Calculated properties

- AlTi₂N [P6₃/mmc], vacancy-mediated Ag diffusion, Al-site substitutional–vacancy pair, vacancy also on the Al site: DFT-r2SCAN Bader charge of Ag (in the lowest state) -1.50 e, magnetic moment of Ag (in the lowest state) 0.02 μB, relaxation volume (in the lowest state) 2.7 Å³, shortest Ag-Ti distance (in the lowest state) 2.85 Å, shortest Ag-Al distance (in the lowest state) 2.90 Å